defect complex of Al_Ga and H near the interface of amorphous Al2O3 on amorphous InGaZnO4, 2.6 Å from interface 2 on the amorphous InGaZnO4 side by HSE06 (remark: one site in one model; includes a wider rearrangement of the stack; not checked against measurements) → binding energy relative to interstitial H 4.7 Å into amorphous InGaZnO4, bound positive, Fermi level at the amorphous InGaZnO4 valence band edge -0.02 eV, binding energy versus interstitial H 4.7 Å into amorphous InGaZnO4, positive if bound, E_F at the center of the a-InGaZnO4 band gap -0.02 eV, E_bind (> 0 if bound) relative to interstitial H 4.7 Å into amorphous InGaZnO4, E_F at CBM (a-InGaZnO4) -0.02 eV